Calculated properties

r2SCAN meta-GGA gives CoErTh (P2$_1$/m, No. 11) a ξ$_0$ (clean limit, r2SCAN) of 1121 nm, a clean-limit London penetration depth (r2SCAN) of 80 nm, a λ × mean-squared phonon energy of 51.6 meV² and a logarithmic average phonon frequency ω$_{log}$ in r2SCAN of 8.1 meV.